Q: What does rev-vdW-DF2 give for Ta(CO)$_{3}$ adsorbate on TaSi$_{2}$(10-12), Si-terminated?
A: The shortest Ta–Si bond length between adsorbate and surface is 2.62 angstrom, the shortest bond from adsorbate Ta to surface Ta is 3.17 angstrom, the longest Ta–C bond in the adsorbed species is 2.11 angstrom and the longest C–O bond in the adsorbed species is 1.16 angstrom.

Q: What does optB88-vdW give for TaF$_{5}$ on clean C54-TiSi$_{2}$(001) (molecularly adsorbed at 0.64 per nm²) (remark: the thin slab distorts; the surface is metastable, as it has a lower form; at best metastable, as a reacted form is lower in r2SCAN+rVV10)?
A: The shortest bond from adsorbate Ta to surface Si is 2.64 angstrom.